First-principles data

Formula, Case, Theory, Remark, Quadrupole coupling C_Q of ¹¹⁵In [MHz], Field-gradient asymmetry η
low-density a-InGaZnO4 model with ρ = 5.24 g·cm⁻³, "In atom (with a share of the trapped electrons; neighbours O at 2.17, 2.23, 2.25 and 2.35 Å; nearest metal Ga at 2.70 Å; 1.94 Å from the defect) at an O vacancy (charge 0; the missing O was bonded to 1 In, 1 Ga and 1 Zn; nearest metals Ga at 1.5 Å, In at 1.9 Å, Zn at 3.0 Å, Zn at 3.4 Å and Zn at 3.7 Å)", HSE06 on r²SCAN geometries, "such values missed their lab check, which had only other elements; a learned potential made the glass", 297, 0.26